Calculated properties

formula & functional & remark & result \\
\hline
P6/mmm LaCu2(0001) on P63/mmc TaS2(0001) & r2SCAN+rVV10 & - & work of separation 2.54 J/m2; shortest distance across the interface 2.73 Å; work function of LaCu$_{2}$ minus that of TaS$_{2}$ -3.36 eV \\
TiN(001) on anti-rutile-structured Ti$_{2}$N(110) & r2SCAN+rVV10 & - & work of separation 2.14 J/m2; interfacial work of adhesion (bounded above by 2γ of the metal) 2.14 J/m2; equilibrium contact angle 78.5 °; interfacial separation 2.01 Å \\
C2/m In$_{2}$Ge$_{2}$O$_{7}$(010) on Cmcm Gd$_{3}$NbO$_{7}$(111) & r2SCAN+rVV10 & - & work of separation 2.24 J/m2; shortest distance across the interface 2.08 Å; interfacial dipole -2.02 eV \\
I4/mmm WSi2(110) on P63/mmc AlTi4N3(0001) & r2SCAN+rVV10 & - & work of separation 5.18 J/m2; shortest distance across the interface 2.47 Å; work function of WSi$_{2}$ minus that of AlTi$_{4}$N$_{3}$ -0.576 eV \\
P6$_{3}$/mmc Ti$_{2}$AlC(0001) on F$\bar{4}$3m CdS(110), lattice match 3 & r2SCAN+rVV10 & this method failed a lab check: work of separation & work of separation 2.79 J/m2 \\
P6$_{3}$/m Nb$_{3}$Te$_{4}$(10$\bar{1}$0) on Fm$\bar{3}$m Cu(111), lattice match 2 & r2SCAN+rVV10 & - & work of separation 1.56 J/m2; shortest distance across the interface 2.48 Å; work function of Nb$_{3}$Te$_{4}$ minus that of Cu -1.12 eV \\
Fm$\bar{3}$m Au(111) on P6$_{3}$/mmc MnTe(10$\bar{1}$0), lattice match 2 & r2SCAN+rVV10 & this method failed a lab check: work of separation & work of separation 0.955 J/m2 \\
Cmcm ScSi(001) on Pm$\bar{3}$m YPt$_{3}$(111) & r2SCAN+rVV10 & - & work of separation 3.38 J/m2; shortest distance across the interface 2.35 Å; work function of ScSi minus that of YPt$_{3}$ -0.745 eV \\